Computed values

At the PET-OMat-S (machine-learned potential) level, Ca2Pb4Te2Se3S [Pmmm] shows a formation energy from the elements of -0.94 eV/atom.

At the r²SCAN level, MoNiGe [#62] shows a density ρ of 9.378 g/cm³, a nearest-neighbor distance averaged over all atoms of 2.418 Å, a lattice parameter along the a axis of 6.171 Å, a cell parameter along the b axis of 3.640 Å, a lattice parameter c of 7.165 Å and an average nearest-neighbor distance around Ni (CN = 4) of 2.324 Å.

At the PET-MAD-S 1.6 (machine-learned potential) level, LaYBi [#129] (remark: without LO-TO splitting) shows a highest Γ-point phonon frequency of 172 cm-1.

According to r2SCAN+D3(BJ), Bi replacing Pt (Bi_Pt) in PtAg3 [#221] (1 in every 8 substituted) has a substitutional energy of 0.36 eV.

According to GGA-PBEsol, a neutral vacancy on the S sublattice (V_S) (site 1 of 2) in La5AgS8 [#82] (relative to the pure elements, supercell of 28 atoms) has a ΔEf of 2.85 eV.

According to TASK, Cl substituting for N in Mg3AuN [Pm-3m] (1 in 8) (remark: doubtful) has a near-Fermi-level density of states (DOS, window half-width ≈ 0.4 eV) of 0.283 states/eV per atom.

At the r²SCAN level, a neutral Sb vacancy (site 1 of 3) in Ba2PdCu3Sb4 [P-4m2] (30-atom cell) shows a near-Fermi-level density of states (DOS, window half-width ≈ 0.4 eV) of 0.392 states/eV per atom.

At the optB88-vdW level, Rh replacing Ir (Rh_Ir) (4-fold site) in BaIr2Sn2 [#67] (1 in every 12 substituted) (remark: doubtful: it includes the strain energy of another functional's geometry) shows a substitutional energy of -0.55 eV.